Calculations on LaYCo10 (Pmmm) with DFT (r2SCAN) yield a La 5d contribution to N(EF) in states per eV per La atom of 0.35, a La 4f contribution to N(EF) in states per eV per La atom of 0.054, an Y 4d contribution to N(EF) in states per eV per Y atom of 0.45 and a Co 3d contribution to N(EF) in states per eV per Co atom of 0.62.

With DFT (r2SCAN), we obtain for Nb2Ti2Zr (P2/c) a Zr 4d contribution to N(EF) in states per eV per Zr atom of 0.99, a Ti 3d contribution to N(EF) in states per eV per Ti atom of 1.43 and a Nb 4d contribution to N(EF) in states per eV per Nb atom of 0.90.

With DFT (r2SCAN), we obtain for Nb5Mo4Zn (P4/mmm) a Nb 4d contribution to N(EF) in states per eV per Nb atom of 0.41, a Mo 4d contribution to N(EF) in states per eV per Mo atom of 0.54 and a Zn 3d contribution to N(EF) in states per eV per Zn atom of 0.016.

Calculations on Pt9Mg2Y (R-3m) with DFT (r2SCAN) yield an Y 4d contribution to N(EF) in states per eV per Y atom of 0.49 and a Pt 5d contribution to N(EF) in states per eV per Pt atom of 0.61.

Calculations on Rh3AlSr8O16 (I-42m) with DFT (r2SCAN) yield a Sr 4d contribution to N(EF) in states per eV per Sr atom of 0.046, an Al 3p contribution to N(EF) in states per eV per Al atom of 0.009, a Rh 4d contribution to N(EF) in states per eV per Rh atom of 1.78 and an O 2p contribution to N(EF) in states per eV per O atom of 0.29.

With DFT (r2SCAN), we obtain for Nb8Pd (I4/mmm) a Nb 4d contribution to N(EF) in states per eV per Nb atom of 0.77 and a Pd 4d contribution to N(EF) in states per eV per Pd atom of 0.20.

Calculations on PdIr2Zr3 (Cmmm) with DFT (r2SCAN) yield a Zr 4d contribution to N(EF) in states per eV per Zr atom of 0.89, an Ir 5d contribution to N(EF) in states per eV per Ir atom of 0.38 and a Pd 4d contribution to N(EF) in states per eV per Pd atom of 0.36.

With DFT (r2SCAN), we obtain for WTa4Ti2 (P-1) a Ti 3d contribution to N(EF) in states per eV per Ti atom of 1.27, a Ta 5d contribution to N(EF) in states per eV per Ta atom of 0.85 and a W 5d contribution to N(EF) in states per eV per W atom of 0.57.

Calculations on Pd2MnTe6 (C2/m) with r2SCAN+rVV10 yield a Mn 3d contribution to N(EF) in states per eV per Mn atom of 0.28, a Pd 4d contribution to N(EF) in states per eV per Pd atom of 0.18, a Te 5s contribution to N(EF) in states per eV per Te atom of 0.012 and a Te 5p contribution to N(EF) in states per eV per Te atom of 0.45.

With DFT (r2SCAN), we obtain for Sn7Fe2Ba3 (Cmmm) a Ba 5d contribution to N(EF) in states per eV per Ba atom of 0.36, a Fe 3d contribution to N(EF) in states per eV per Fe atom of 0.93, a Sn 5s contribution to N(EF) in states per eV per Sn atom of 0.061 and a Sn 5p contribution to N(EF) in states per eV per Sn atom of 0.42.

With DFT (r2SCAN), we obtain for Sn2Rh3Ac (P6/mmm) an Ac 6d contribution to N(EF) in states per eV per Ac atom of 0.42, an Ac 5f contribution to N(EF) in states per eV per Ac atom of 0.042, a Rh 4d contribution to N(EF) in states per eV per Rh atom of 0.25, a Sn 5s contribution to N(EF) in states per eV per Sn atom of 0.042 and a Sn 5p contribution to N(EF) in states per eV per Sn atom of 0.26.

Calculations on Ga5Pd2Mg5 (C2/m) with DFT (r2SCAN) yield a Pd 4d contribution to N(EF) in states per eV per Pd atom of 0.14, a Ga 4s contribution to N(EF) in states per eV per Ga atom of 0.066 and a Ga 4p contribution to N(EF) in states per eV per Ga atom of 0.40.

Calculations on Pt2LaCaAs2 (P-3m1) with DFT (r2SCAN) yield a Ca 3d contribution to N(EF) in states per eV per Ca atom of 0.10, a La 5d contribution to N(EF) in states per eV per La atom of 0.16, a La 4f contribution to N(EF) in states per eV per La atom of 0.043, a Pt 5d contribution to N(EF) in states per eV per Pt atom of 0.20, an As 4s contribution to N(EF) in states per eV per As atom of 0.018 and an As 4p contribution to N(EF) in states per eV per As atom of 0.23.

Calculations on Sn2AgTeSe2 (Cmc21) with r2SCAN+rVV10 yield an Ag 4d contribution to N(EF) in states per eV per Ag atom of 0.077, a Sn 5s contribution to N(EF) in states per eV per Sn atom of 0.24, a Sn 5p contribution to N(EF) in states per eV per Sn atom of 0.21, a Te 5s contribution to N(EF) in states per eV per Te atom of 0.017, a Te 5p contribution to N(EF) in states per eV per Te atom of 0.57 and a Se 4p contribution to N(EF) in states per eV per Se atom of 0.39.

Calculations on Ta2V3Mo (R-3m) with DFT (r2SCAN) yield a Ta 5d contribution to N(EF) in states per eV per Ta atom of 0.16, a V 3d contribution to N(EF) in states per eV per V atom of 0.40 and a Mo 4d contribution to N(EF) in states per eV per Mo atom of 0.14.

Calculations on IrLaSb (Pnma) with DFT (r2SCAN) yield a La 5d contribution to N(EF) in states per eV per La atom of 0.47, a La 4f contribution to N(EF) in states per eV per La atom of 0.089, an Ir 5d contribution to N(EF) in states per eV per Ir atom of 0.58, a Sb 5s contribution to N(EF) in states per eV per Sb atom of 0.032 and a Sb 5p contribution to N(EF) in states per eV per Sb atom of 0.38.